HSE06 on r²SCAN geometries run on am-InGaZnO4, In atom (neighbours O at 2.02, 2.08, 2.10, 2.10 and 2.36 Å; nearest metal Ga at 3.20 Å; 3.57 Å from the defect) at interstitial H (charge 0; as H on metal; nearest metals Zn at 1.7 Å, Zn at 1.7 Å, Ga at 3.1 Å, Ga at 3.2 Å and Zn at 3.4 Å) (remark: a learned potential made the glass; the structure isn't a minimum in HSE06; this form is never the stable one in HSE06) finished: s-projected atomic spin population (PAW sphere) = -0.001 electrons, p-orbital spin population in the atom's PAW sphere = -0.001 electrons, d-orbital spin population in the atom's PAW sphere = 0.000 electrons
r²SCAN+rVV10 run on NH3 on α-cristobalite SiO2(101) with 4.9 OCH3/nm², associative (non-dissociative) adsorption at 0.61 nm⁻² (remark: distant slab atoms move, so it may depend on the cell's size; at best metastable, as a reacted form is lower in r2SCAN+rVV10) finished: Bader net charge on the adsorbed molecule or its fragments = 0.00 e, vacuum energy level shift on adsorption = 0.06 eV